First-principles data

[r²SCAN ΔSCF on r²SCAN+rVV10 geometries] low-cristobalite SiO2 (101) facet terminated by single silanols at 4.9/nm², surface O atom (bonded to Si, and to Mo of the adsorbate; 0.4 Å below the adsorbate-free surface's top heavy atom) beside the adsorbed product of the step O-MoCl4* + HCOOH → O-MoCl3(O2CH)* + HCl (earlier: MoCl5 binds at O-H and loses Cl as HCl), at a coverage of 0.61/nm² (remark: its lab check passed, but had no case like this; the product may have lower forms): O 1s core-electron binding energy (CEBE) from the adsorbate-free substrate's vacuum level on a scale anchored to one measured line = 538.58 eV, O 1s CLS relative to the substrate component = 0.61 eV, initial-state O 1s chemical shift referenced to the substrate signal = 1.92 eV, O 1s core-level shift from the substrate line (final-state part only) = -1.31 eV